* Si(111) capped by a monolayer of H, one on each topmost Si, etch step (*Si)3SiH + NH3(g) → (*Si)2SiH(NH2) + *SiH (NH3 breaking the Si-Si back bond), simulation cell with a 1.15 nm² cross-section parallel to the surface: HSE06-D3(BJ)//r²SCAN+rVV10 (remark: r2SCAN+rVV10 missed its lab check on barriers) intrinsic activation energy (relative to the adsorbed reactant) 1.83 eV, apparent activation barrier relative to the separated reactants 1.71 eV, transition-state energy relative to the final state, ETS − EFS 1.03 eV, overall barrier (largest rise from any state to a later one) 1.83 eV
* α-cristobalite SiO2(101) with single silanols (one OH per surface Si) at 4.9 per nm², reaction O-GaEt2* + NH3 → O-GaEt(NH2)* + C2H6 (co-reactant's ligand exchange; following O-H* + GaEt3 → O-GaEt2* + C2H6; the grafted Ga is bonded to one O and one OH of the surface), cell cross-section 1.63 nm² parallel to the surface: r²SCAN+rVV10 (remark: this method missed its lab check on barriers) activation barrier from the adsorbed state 1.15 eV, relative energy of the transition state (zero = separated reactants) 0.15 eV, reverse barrier from the adsorbed products 0.85 eV
* Si0.5Ge0.5(100)-2×1 with one H saturating the dangling bond of each dimer atom, etch step (*Si)Si(OH)3 + H2O(g) + H2O(g) → *SiH + H2O(g) + Si(OH)4(g) (H2O breaking the last Si-Si back bond, with a second H2O as the proton's relay; once the site has reacted with 2 H2O), initial-state bond distances at the Si site: 1.63, 1.64 and 1.65 Å to O, 2.36 Å to another Si, with the 2.36 Å bond breaking, surface cell of 1.22 nm²: HSE06-D3(BJ)//r²SCAN+rVV10 (remark: r2SCAN+rVV10 missed its lab check on barriers; one random arrangement of the alloy) energy barrier from the adsorbed reactants to the transition state 1.06 eV, transition state energy ETS referenced to the free reactants 0.11 eV
* pristine anatase TiO2(101), etch step *Ti + *OH + HBr(g) → *Ti-Br + H2O(g) (HBr turning OH into H2O; once the site has reacted with 1 HBr), computational cell spanning 1.16 nm² in the surface plane: RPBE//r²SCAN+rVV10 (remark: not checked against measurements; the barrier may be largely the molecule's release from another site) energy barrier from the adsorbed reactants to the transition state 0.51 eV, transition state energy ETS referenced to the free reactants 0.40 eV, reverse barrier from the adsorbed products 0.49 eV, effective barrier (largest energy rise from an earlier to a later state along the pathway, including desorption) 0.51 eV
* hydroxylated (001) surface of monoclinic HfO2, bearing 7.6 bridging OH groups per square nanometre, reaction O-H* + (O)2Hf(NMe2)2* → (O)3Hf(NMe2)* + HNMe2 (later ligand exchange; following O-H* + Hf(NMe2)4 → O-Hf(NMe2)3* + HNMe2 and then O-H* + O-Hf(NMe2)3* → (O)2Hf(NMe2)2* + HNMe2; the grafted Hf is bonded to three O of the surface), cell cross-section 1.06 nm² parallel to the surface: HSE06-D3(BJ)//r²SCAN+rVV10 (remark: r2SCAN+rVV10 missed its lab check on barriers; may be largely strain) activation barrier 0.76 eV, reverse barrier from the adsorbed products 1.14 eV, overall reaction barrier, maximum energy rise from any state to a subsequent state, including product desorption 1.19 eV
* OH-terminated α-Al2O3(0001) with a bridging-OH coverage of 15.3 per nm², reaction O-H* + SiH4 → O-SiH3* + H2 (first ligand exchange), cell cross-section 1.37 nm² parallel to the surface: ωB97M-V//r²SCAN+rVV10 (remark: r2SCAN+rVV10 missed its lab check on barriers) activation barrier from the adsorbed state 1.76 eV, relative energy of the transition state (zero = separated reactants) 1.45 eV, reverse barrier from the adsorbed products 0.79 eV, overall reaction barrier, maximum energy rise from any state to a subsequent state, including product desorption 1.76 eV
* amorphous Si3N4 with 4.3 NH2 and 4.3 NH per nm², reaction N-H* + HfCpCl3 → N-HfCl3* + CpH (HfCpCl3 = trichloro(cyclopentadienyl)hafnium), 1.16 nm² cell: r²SCAN+rVV10 (remark: this method missed its lab check on barriers; its edge-sharing tetrahedra may be unusually reactive; one patch of a glass that a learned potential made; the slab has a lower form) Ea from the adsorbed state 1.77 eV, ΔETS (vs. separated reactants) 0.29 eV